DFT results

tetragonal TaPt (110) (P4/nmm, No. 129), slab thickness = 11.8 Å
functional: r2SCAN+D3(BJ)
γ_surf: 2.6 J m⁻²

BaRhPd2Ga4 (R-3m), (11-20) surface, 10.6 Å film
functional: hybrid DFT (HSE06)
remark: doubtful: it includes the strain energy of another functional's geometry
γ_surf: 0.9 J m⁻²

hexagonal CrGe (10-10) (P6/mmm, No. 191), slab thickness = 14.3 Å
functional: DFT (r2SCAN)
γ_surf: 1.9 J m⁻²

Ni2AuSn2Sb2 (R-3m), (0001) surface, 8.8 Å film
functional: DFT-LDA
γ_surf: 0.8 J m⁻²

cubic Ra2CaWO6 (110) (Fm-3m, No. 225), slab thickness = 12.0 Å
functional: DFT (r2SCAN)
γ_surf: 1.1 J m⁻²

tetragonal Sc2O (001) (I4_1/amd, No. 141), slab thickness = 12.0 Å
functional: vdW-DF-cx
remark: doubtful: it includes the strain energy of another functional's geometry
γ_surf: 1.5 J m⁻²

hexagonal Sc6PtSe2 (10-10) (P-62m, No. 189), slab thickness = 19.4 Å
functional: MS-B86bl
remark: doubtful: it includes the strain energy of another functional's geometry
γ_surf: 0.7 J m⁻²

hexagonal Sc4SnC2Se (11-20) (P-6m2, No. 187), slab thickness = 6.8 Å
functional: DFT (PBEsol)
γ_surf: 1.5 J m⁻²

tetragonal Zr2NbAu (110) (P4/mmm, No. 123), slab thickness = 4.8 Å
functional: HSE03
remark: doubtful: it includes the strain energy of another functional's geometry
γ_surf: 1.7 J m⁻²

tetragonal Au4Ag3Al (110) (P4/mmm, No. 123), slab thickness = 10.5 Å
functional: rMS-RPBEl
remark: doubtful: it includes the strain energy of another functional's geometry
γ_surf: 0.9 J m⁻²

RbHg2InTe4 (I222), (010) surface, 4.4 Å film
functional: r2SCAN+D3(BJ)+SOC
γ_surf: 0.2 J m⁻²

tetragonal Ca5Zn4Ga (101) (P4/mmm, No. 123), slab thickness = 10.6 Å
functional: N12
remark: doubtful: it includes the strain energy of another functional's geometry
γ_surf: 0.9 J m⁻²

orthorhombic TiMoAl2 (100) (Imm2, No. 44), slab thickness = 12.2 Å
functional: PET-OMat-S (machine-learned potential)
γ_surf: 2.0 J m⁻²

trigonal Ir2In3 (0001) (P-3m1, No. 164), slab thickness = 22.0 Å
functional: MACE-MPA-0 (machine-learned potential)
γ_surf: 1.0 J m⁻²

trigonal Pt3NiAl5 (11-20) (P3m1, No. 156), slab thickness = 8.3 Å
functional: DFT (r2SCAN)
γ_surf: 1.5 J m⁻²

Sr2AlO4 (I4/mmm), (001) surface, 12.4 Å film
functional: SevenNet-l3i5 (machine-learned potential)
γ_surf: 0.6 J m⁻²